First-principles data

crystal  space group  case  method  remark  result
ordered CdSe0.25S0.25Te0.5  Pm, No. 6  -1.2% equibiaxial strain in (001)  r2SCAN  -  largest S–ligand distance in the first coordination shell 2.615 angstrom; strain perpendicular to the (001) plane 1.309 %
TaMo2ReS8  Pmm2, No. 25  -  r2SCAN+D3(BJ)  -  largest S–ligand distance in the first coordination shell 2.445 angstrom
CdHgZnS3  Imm2, No. 44  -  LDA  -  largest S–ligand distance in the first coordination shell 2.514 angstrom
TaMo3S8  Imm2  +1% uniaxial strain along [001]  PBE+D3(BJ)  -  largest S–ligand distance in the first coordination shell 2.449 angstrom; mean transverse strain ε_trans -0.173 %
HfSn2S6  C2/m, No. 12  at 6 GPa  PBE+D3(BJ)  -  largest S–ligand distance in the first coordination shell 2.574 angstrom; dilatation ΔV/V -11.50 %
Mo3ReS4Te4  Pm, No. 6  at 2 GPa  r2SCAN+D3(BJ)  -  largest S–ligand distance in the first coordination shell 2.587 angstrom; dilatation ΔV/V -3.861 %
ScHS2  Cmc21, No. 36  -  PBE+D3(BJ)  -  largest S–ligand distance in the first coordination shell 2.604 angstrom
PbGeS2  Pmc21, No. 26  ε_[100] = -0.5%, uniaxial  rev-vdW-DF2  -  largest S–ligand distance in the first coordination shell 2.501 angstrom; mean transverse strain ε_trans 0.206 %
demicheleite-(I) (BiSI)  Pnma  -4.5% uniaxial strain along [100]  r2SCAN+D3(BJ)  -  largest S–ligand distance in the first coordination shell 2.743 angstrom; mean transverse strain ε_trans 1.367 %
marcasite FeS2  Pnnm  -1.5% biaxial strain in the (001) plane  PBE  -  largest S–ligand distance in the first coordination shell 2.236 angstrom; strain perpendicular to the (001) plane 0.778 %
BiSbS3  Immm  at 4 GPa  r2SCAN+D3(BJ)  -  largest S–ligand distance in the first coordination shell 2.817 angstrom; dilatation ΔV/V -7.554 %
ZrSn3S8  C2/m, No. 12  ε_[010] = +1%, uniaxial  PBE+D3(BJ)  -  largest S–ligand distance in the first coordination shell 2.622 angstrom; mean transverse strain ε_trans -0.266 %
ordered Sn0.5Ge0.5S0.5Te0.5  Cm, No. 8  ε_[010] = -1%, uniaxial  PBE  -  largest S–ligand distance in the first coordination shell 2.742 angstrom; mean transverse strain ε_trans 0.334 %
Mn2ZnS3  Immm, No. 71  ε_[001] = +4.5%, uniaxial  PBEsol  not the ground state  largest S–ligand distance in the first coordination shell 2.544 angstrom; mean transverse strain ε_trans -0.922 %
HfPtS4  P2/m, No. 10  -2% equibiaxial strain in (100)  PBE+D3(BJ)  -  largest S–ligand distance in the first coordination shell 2.527 angstrom; strain perpendicular to the (100) plane 1.707 %
MnSO4  Cmcm  +1.5% biaxial strain in the (100) plane  PBE  -  largest S–ligand distance in the first coordination shell 1.512 angstrom; strain perpendicular to the (100) plane -0.890 %
ordered GeS0.25Se1.75  C2, No. 5  +0.5% equibiaxial strain in (010)  r2SCAN  -  largest S–ligand distance in the first coordination shell 2.246 angstrom; strain perpendicular to the (010) plane -0.258 %
As2S3 (arsenious sulfide)  P-1, No. 2  -  PBE+D3(BJ)  -  largest S–ligand distance in the first coordination shell 2.304 angstrom
Mg3ZnCd2S3Se3  Cm, No. 8  ε_[010] = -3%, uniaxial  r2SCAN  -  largest S–ligand distance in the first coordination shell 2.571 angstrom; mean transverse strain ε_trans 0.992 %
Al2S3 (dialuminum trisulfide)  Cc, No. 9  -1.5% equibiaxial strain in (001)  PBEsol  -  largest S–ligand distance in the first coordination shell 2.316 angstrom; strain perpendicular to the (001) plane 0.559 %
Pt2SSe3  P2/m  -4.5% uniaxial strain along [010]  PBE+D3(BJ)  -  largest S–ligand distance in the first coordination shell 2.419 angstrom; mean transverse strain ε_trans 2.062 %
In6Te2Se3S  Cm, No. 8  -1.5% equibiaxial strain in (010)  PBE+D3(BJ)  -  largest S–ligand distance in the first coordination shell 2.580 angstrom; strain perpendicular to the (010) plane 0.830 %
Ag6GeCrS8  Pm, No. 6  +1% equibiaxial strain in (010)  PBEsol  -  largest S–ligand distance in the first coordination shell 2.504 angstrom; strain perpendicular to the (010) plane -1.430 %
lanarkite (Pb2SO5)  -  -1% equibiaxial strain in (001)  r2SCAN  -  largest S–ligand distance in the first coordination shell 1.483 angstrom; strain perpendicular to the (001) plane 0.876 %